Calculated properties

[r²SCAN+rVV10] MgHg2S3 (space group Cmc2_1, No. 36): electron density of states mass = 0.15 m_e, effective density of conduction states at 300 K = 1.5e+18 per cm³, distance to the next conduction band = 1.34 eV, hole mass = 1.2 m_e, hole density of states mass = 1.8 m_e, effective density of valence states at 300 K = 5.9e+19 per cm³